Simulation summary

With PET-OMat-S (machine-learned potential), we obtain for Hf2Pt2AlSb (I-42d, No. 122) a volume of 20.7 Å³ per atom.

With r2SCAN, we obtain for Ga substituting for Si (Ga_Si) in NbNiSi (P4/nmm, No. 129) (substituted fraction x = 1/8) a lattice constant a of 3.561 Å, a lattice constant c of 6.428 Å, a mean distance from the doped site to its 4 nearest neighbours of 2.373 Å and a change in volume per atom of 0.784 %.

Calculations on a (10-10)-oriented FeAl6Ge2 surface (P-62m, No. 189) (d_slab = 17.5 Å) with HSE06 (remark: doubtful: it includes the strain energy of another functional's geometry) yield a surface energy of 0.72 J/m².

With r2SCAN+rVV10, we obtain for SrSbO2Cl (P21/m, No. 11) a volume of 20.9 Å³ per atom.